Simulation summary

r²SCAN run on OsAl (Pm-3m), Zr on Os's site (remark: not checked against measurements) finished: Zr impurity formation energy, referenced to bulk Zr and bulk Os = 0.22 eV
PBEsol on r2SCAN geometries run on cubic rhodium aluminide (Pm-3m), titanium on the rhodium site (Ti_{Rh}), rich limits set by the pure elements or spontaneous vacancies, ignoring other compounds (remark: not checked against measurements) finished: dissolution energy of Ti from bulk Ti (Rh-rich) = 2.31 eV, dissolution energy of Ti from bulk Ti (Al-rich) = 0.37 eV
r²SCAN run on added W atom in a-Zr2Al2O7, charge +6, Fermi level at mid-gap, mean over cells' lowest sites (remark: not checked against measurements; a learned potential made the glass) finished: insertion energy relative to bulk W = 2.12 eV, solution energy relative to a free W atom = -5.81 eV
DD-PBE0 on r2SCAN geometries run on added Au atom in a-La2O3, charge 0, mean over cells' lowest sites (remark: not checked against measurements; a learned potential made the glass; charge or spin leaves the guest in some cells; the glass settled further in some cells) finished: solution energy relative to a free Au atom = -0.63 eV